Computed values

With DFT (PBEsol), we obtain for Cd3Cu (space group P4/mmm) a bulk modulus B0 of 74 GPa. Calculations on 1T-MnO₂ (space group P-3m1) with r2SCAN+rVV10 yield a ρ of 4.637 g/cm3, an average nearest-neighbour interatomic distance of 1.898 Å, a cell parameter a of 2.847 Å, a c lattice constant of 4.436 Å and a mean O-site bond distance (CN = 3) of 1.898 Å. Measurements on MnO2 (phase not stated) find a density of 5.03 g/cm³ (synthetic). Calculations on SrMgS₂O₈ (space group R-3) with GW (G0W0@HSE06) yield a calculated smallest direct gap of 9.826 eV. Calculations on Ta₂Ti₂CN₃ (space group P3m1) with PBEsol+SOC yield a magnetization M of 0.12 μB/atom. Calculations on HfSn₂O₆ (space group P-31m) (-1.2% uniaxial strain along [0001]) with DFT-LDA yield an E_strain of 0.696 meV atom⁻¹ and a uniaxial tensile stress (negative in compression) of -1.559 GPa. With r2SCAN+D3(BJ), we obtain for NaAgF₂ (space group P2₁/m) (+2% uniaxial strain along [100]) a lowest zone-center optical phonon frequency (negative if imaginary) of 67.04 1/cm, a mean electronic dielectric constant ε∞ of 2.864 and a long-wavelength index of refraction (isotropic average) of 1.692. With r2SCAN meta-GGA, we obtain for Hg₃Zn₃S₅Se (space group P3m1) (on the lattice of Cd3Zn3S5Se) an average nearest-neighbour interatomic distance of 2.389 Å and a mean Hg-site bond distance (CN = 4) of 2.538 Å. Calculations on NaAgTe (space group Cmme) with TM yield a hole effective mass mh* harmonically averaged over directions of 0.813 m₀. Calculations on V₂MoIr (space group P4/mmm) with MS-B86bl (remark: doubtful: it includes the strain energy of another functional's geometry) yield a heat of formation of -0.37 eV atom⁻¹. With HISS, we obtain for La3SeS2 (space group P-3m1) a calculated E_gap of 0.00 eV. Calculations on MnFeNiGa (space group F-43m) (at 5 GPa) with SCAN yield an electronic DOS in a window of about ±0.2 eV centered on the Fermi energy of 0.516 states/eV per atom, an avg. Fermi velocity vF of 2.258 10⁵ m/s, a degree of spin polarisation around EF of 73.15 % and a maximum atom-resolved spin moment of 3.095 Bohr magnetons. Calculations on Ba₂Sb (space group Fm-3m) (on the lattice of Ba2As) with HSE06 hybrid DFT yield a calculated E_gap of 0.00 eV.